DFT results

compound & system & functional & remark & net Bader charge on the gas-derived atoms at the transition state [e] & combined Bader charge of the gas-phase-derived atoms in the adsorbed product state [e] \\
\hline
bare ZrO₂(1̄11) in the monoclinic phase & reaction Ti(NMe2)4 → Ti(NMe2)3* + NMe2* (dissociative adsorption), 1.33 nm² supercell & r2SCAN+rVV10 & charges from the smooth valence density & 0.03 & 0.06 \\
clean GaP (001) 2×4 mixed-dimer structure & reaction AsH2C(CH3)3(g) → AsHC(CH3)3* + H* (dissociative adsorption; AsHC(CH3)3 goes to the Ga atom and H to the P atom) at the two atoms of one dimer (bare Ga and bare P), 2.36 nm² supercell & r2SCAN+rVV10 & charges from the smooth valence density & 0.02 & -0.66 \\